| Compound | Symmetry | System | Functional | Remark | Result |
|---|---|---|---|---|---|
| SnGe₅C₂ | No. 156 | - | DFT-r2SCAN | - | D(E) averaged from about 0.2 eV below to about 0.2 eV above EF 0.338 states/eV per atom |
| Mo₂Co | No. 225 | - | DFT-PBE | - | D(E) averaged from about 0.2 eV below to about 0.2 eV above EF 1.297 states/eV per atom |
| TaWSSe₃ | No. 156 | +1.5% biaxial strain parallel to (0001) | PBE+D3(BJ) | - | D(E) averaged from about 0.2 eV below to about 0.2 eV above EF 0.432 states/eV per atom; strain energy per atom 6.039 meV atom⁻¹; mean biaxial stress (tension positive) 3.318 GPa |
| RuGa | Pnma | on the lattice of AuGa | r2SCAN+rVV10 | - | D(E) averaged from about 0.2 eV below to about 0.2 eV above EF 1.267 states/eV per atom |
| GeTiN₂ | No. 166 | at 15 gigapascals | DFT-PBEsol | doubtful | D(E) averaged from about 0.2 eV below to about 0.2 eV above EF 0.208 states/eV per atom |
| Zr₂GeO₆ | No. 139 | - | DFT (LDA) | - | D(E) averaged from about 0.2 eV below to about 0.2 eV above EF 0.063 states/eV per atom |
| TaNbN₂ | No. 25 | +1% biaxial strain parallel to (001) | DFT-PBEsol | doubtful | D(E) averaged from about 0.2 eV below to about 0.2 eV above EF 0.059 states/eV per atom |
| Zr₄NbN₅ | No. 166 | - | DFT-PBEsol | - | D(E) averaged from about 0.2 eV below to about 0.2 eV above EF 0.323 states/eV per atom |
| TiWO₄ | No. 119 | - | DFT (LDA) | - | D(E) averaged from about 0.2 eV below to about 0.2 eV above EF 0.321 states/eV per atom |
| TiRh₃Al₆ | No. 38 | at 5 gigapascals | DFT-r2SCAN | - | D(E) averaged from about 0.2 eV below to about 0.2 eV above EF 0.522 states/eV per atom |
| TaSbI | P3m1 | - | DFT (LDA) | - | D(E) averaged from about 0.2 eV below to about 0.2 eV above EF 0.702 states/eV per atom; average band velocity magnitude at EF 4.252 10⁵ m/s |
| Ti₂Nb₂Co₅Ni | No. 123 | - | DFT (LDA) | - | D(E) averaged from about 0.2 eV below to about 0.2 eV above EF 1.369 states/eV per atom; spin polarization around the Fermi energy -3.16 %; highest spin magnetic moment among all atomic sites 0.684 Bohr magnetons |
| W₇Mo | No. 115 | - | DFT-PBEsol | - | D(E) averaged from about 0.2 eV below to about 0.2 eV above EF 0.334 states/eV per atom |
| W₃GeSi₅ | No. 42 | at 16 gigapascals | DFT-PBE | - | D(E) averaged from about 0.2 eV below to about 0.2 eV above EF 0.088 states/eV per atom |
| Ti₄CN₃ | No. 221 | at 2.5 gigapascals | DFT-PBE | - | D(E) averaged from about 0.2 eV below to about 0.2 eV above EF 0.363 states/eV per atom |
| PdAuBi₈ | No. 21 | lattice fixed to that of PdAuSn₈ | vdW-DF-C09 | - | D(E) averaged from about 0.2 eV below to about 0.2 eV above EF 0.515 states/eV per atom |